Al6 As5 P1 [Pm, #6] by PET-MAD-S 1.6 (machine-learned potential) => bulk elastic modulus 70 GPa
InGaAl4N6 [Cm] by DFT (PBEsol) => bulk elastic modulus 186 GPa
body-centered cubic lithium by DFT (PBE) => bulk elastic modulus 14 GPa; vs experiment: bulk modulus = 12 GPa (298 K)
Ba1 O6 Sn1 Sr1 Ti1 [F-43m, #216] by r2SCAN meta-GGA => bulk elastic modulus 173 GPa
CuAu-ordered InGaP2 [P-4m2] by DFT (PBEsol) (remark: doubtful) => bulk elastic modulus 81 GPa
LiAgSe [P21] by DFT (PBEsol) => bulk elastic modulus 48 GPa
Al4 As2 Ga1 In1 P4 [C2, #5] by DFT (PBEsol) => bulk elastic modulus 78 GPa
MgZn4O5 [Imm2] by SevenNet-0 (machine-learned potential) => bulk elastic modulus 126 GPa
Ta2NbN3 [P-6] by DFT (PBE) => bulk elastic modulus 295 GPa
Ba4 Cl4 F1 H3 [I-42m, #121] by PET-MAD-S 1.6 (machine-learned potential) => bulk elastic modulus 37 GPa
ordered Na0.25Li0.75H [Pm-3m, #221] by DFT (PBEsol) => bulk elastic modulus 34 GPa
Al1 Ga1 In2 O6 [R3, #146] by DFT-LDA => bulk elastic modulus 211 GPa
Ge2 Pd1 Si3 W3 [Fmm2, #42] by PET-MAD-S 1.6 (machine-learned potential) => bulk elastic modulus 200 GPa
SnSi3Ge4 [P-43m] by GFN1-xTB (tight binding) => bulk elastic modulus 75 GPa
YInSi2O7 [C2] by DFT (PBEsol) => bulk elastic modulus 147 GPa
Ag1 Au1 In2 O4 [P-6m2, #187] by DFT (PBEsol) => bulk elastic modulus 129 GPa
La2 Lu1 O6 Y1 [P3m1, #156] by DFT (PBEsol) => bulk elastic modulus 134 GPa
Al2 B6 Fe1 [R-3m, #166] by DFT (PBE) => bulk elastic modulus 206 GPa
Mn1 Nb1 O4 [I-4m2, #119] by PET-OMat-S (machine-learned potential) (remark: doubtful: it relaxed to a cell whose proportions differ from the given one's by over 8%) => bulk elastic modulus 153 GPa
Na2 Te4 Zn3 [P-43m, #215] by SevenNet-0 (machine-learned potential) => bulk elastic modulus 38 GPa
Cu2 Mg1 Ti1 [P4/mmm, #123] by PET-OMat-S (machine-learned potential) => bulk elastic modulus 87 GPa
Nb3 V1 [Pmma, #51] by DFT (PBEsol) => bulk elastic modulus 183 GPa
N1 Nb1 Ta1 [P4/nmm, #129] by DFT (PBEsol) => bulk elastic modulus 276 GPa
Al1 As3 Ga2 In3 P3 [P31m, #157] by PET-OMat-S (machine-learned potential) => bulk elastic modulus 59 GPa
Ni1 Si2 Zr1 [Pmn21, #31] by PET-OMat-S (machine-learned potential) => bulk elastic modulus 139 GPa
Mo5 Ti2 [C2/m, #12] by EAM (force field) => bulk elastic modulus 201 GPa
In3Ga2AlAsN5 [P3m1] by PET-MAD-S 1.6 (machine-learned potential) => bulk elastic modulus 131 GPa
Co6 Mo1 Si6 [P6/mmm, #191] by DFT (PBE) => bulk elastic modulus 219 GPa
TaNbP2 [Pc] by PET-MAD-S 1.6+D3(BJ) (machine-learned potential) => bulk elastic modulus 173 GPa
Al4 N3 P1 [P3m1, #156] by DFT (PBEsol) => bulk elastic modulus 151 GPa
Ga1 In1 N8 Sc6 [Fmm2, #42] by PET-MAD-S 1.6 (machine-learned potential) => bulk elastic modulus 158 GPa
lithium hydride [Fm-3m, #225] by DFT (PBEsol) => bulk elastic modulus 38 GPa; vs experiment: bulk modulus = 34.24 GPa (B1 (NaCl type))